TiP2S8 in P-4n2 | r2SCAN+rVV10 | constant-volume specific heat capacity at 298 K: 0.628 J/(g K)
MgZnV4O10 in Amm2, at 600 K | r2SCAN+U | cubic anharmonic force as a percentage of the harmonic force at classical thermal displacements: 22 | four-phonon percentage of the total scattering rate of heat-carrying phonons: 34 | coherences' conductivity κC as a percentage of total lattice thermal conductivity: 31
Sr3CuPtO6 in C2/c | r2SCAN and HSE06 | highest infrared-active longitudinal optical mode frequency: 632 cm^-1
orthorhombic BaP10 in No. 36, positive charge carriers (holes) | HSE06 + SOC | maximum power factor per unit relaxation time (PF/τ) at 300 K: 11 ×10¹⁰ W/(m K² s) | maximum power factor per unit relaxation time (PF/τ) at 600 K: 18 ×10¹⁰ W/(m K² s) | maximum power factor per unit relaxation time (PF/τ) at 900 K: 23 ×10¹⁰ W/(m K² s)